Q: What does PBEsol give for RuRhCo2 (space group P2/m)?
A: The mean distance from the Ru site to its 14 nearest neighbours is 2.685 Å.